DFT results

LDA run on cation-anion co-doped HfO2 (Sc on 12.5% of metal sites, F on 6.25% of anion sites) in the antipolar orthorhombic Pbca phase, 0 GPa, Hf28Sc4O60F4 quasirandom supercell, single configuration (remark: not checked against measurements) finished: energy above the polar orthorhombic phase (Pca2_1) = -15.0 meV per formula unit
GGA-PBEsol run on Y-Ta co-doped Pbcn HfO2 (3.12 cat.% Y, 3.12 cat.% Ta), 0 GPa, Hf30YTaO64 quasirandom supercell, single configuration (remark: not checked against measurements) finished: energy above the polar orthorhombic phase (Pca2_1) = 59.3 meV per formula unit
r2SCAN+rVV10 run on antipolar orthorhombic (Pbca) Hf0.5Zr0.5O2 with Al on 3.12% of the cation sites and Ta on 3.12% of the cation sites, stress-free, one quasi-random Hf15Zr15AlTaO64 cell (remark: not checked against measurements) finished: energy above the polar orthorhombic phase (Pca2_1) = -10.8 meV per formula unit
HSE06 on r2SCAN+rVV10 geometries run on monoclinic (P21/c) Hf0.5Zr0.5O2 with Sc on 6.25% of the cation sites and compensating vacancies on 1.56% of the O sites, stress-free, one quasi-random Hf15Zr15Sc2O63 cell (remark: not checked against measurements) finished: energy above the polar orthorhombic phase (Pca2_1) = -65.9 meV per formula unit
r2SCAN+rVV10 run on (Al, Ge)-codoped HfO2 in the antipolar Pbca structure (12.5% and 6.25% cation substitution, respectively, with compensating vacancies at 3.12% of O sites), 0 GPa, Hf26Al4Ge2O62 quasirandom supercell, single configuration (remark: not checked against measurements; the polar phase is strongly distorted) finished: energy above the polar orthorhombic phase (Pca2_1) = 2.4 meV per formula unit
r2SCAN+rVV10 run on Ge-doped antipolar orthorhombic Pbca Hf0.25Zr0.75O2 with 6.25% of the cation sites occupied by Ge, 0 GPa, Zr23Hf7Ge2O64 quasirandom supercell, single configuration (remark: not checked against measurements) finished: energy above the polar orthorhombic phase (Pca2_1) = 12.4 meV per formula unit
GGA-PBEsol run on Cd-doped, O-deficient tetragonal HfO2 (P42/nmc) with Cd on 6.25% of cation sites and compensating vacancies on 3.12% of O sites, 0 GPa, Hf30Cd2O62 quasirandom supercell, single configuration (remark: the same calculation in r2SCAN+rVV10 missed its lab check; the tetragonal cell is distorted, and is tetragonal only on average) finished: energy above the polar orthorhombic phase (Pca2_1) = 4.8 meV per formula unit
r²SCAN run on orthorhombic antipolar HfO2 (space group No. 61, Pbca) containing aluminum on 6.25% of its cation sites and charge-balancing oxygen vacancies on 1.56% of its O sites, 0 GPa, Hf30Al2O63 quasirandom supercell, single configuration (remark: not checked against measurements) finished: energy above the polar orthorhombic phase (Pca2_1) = 2.8 meV per formula unit
GGA-PBEsol run on monoclinic (P21/c) Hf0.5Zr0.5O2 with Zn on 3.12% of the cation sites and compensating vacancies on 1.56% of the O sites, stress-free, one quasi-random Zr16Hf15ZnO63 cell (remark: not checked against measurements) finished: energy above the polar orthorhombic phase (Pca2_1) = -54.5 meV per formula unit
r²SCAN run on Hf0.5Zr0.5O2 + 3.12 at.% Lu + 3.12 at.% Ta (cation basis), orthorhombic Pbca, antipolar, 0 GPa, Hf15Zr15LuTaO64 quasirandom supercell, single configuration (remark: not checked against measurements) finished: energy above the polar orthorhombic phase (Pca2_1) = -13.1 meV per formula unit
r2SCAN+rVV10 run on tetragonal (P42/nmc) ZrO2 with Sb on 18.8% of the cation sites and compensating vacancies on 4.69% of the O sites, stress-free, one quasi-random Zr26Sb6O61 cell (remark: this method missed its lab check; the tetragonal cell is distorted, and is tetragonal only on average) finished: energy above the polar orthorhombic phase (Pca2_1) = -31.9 meV per formula unit
LDA run on monoclinic (P21/c) ZrO2 with Y on 6.25% of the cation sites, Si on 3.12% of the cation sites and compensating vacancies on 1.56% of the O sites, stress-free, one quasi-random Zr29Y2SiO63 cell (remark: not checked against measurements) finished: energy above the polar orthorhombic phase (Pca2_1) = -23.4 meV per formula unit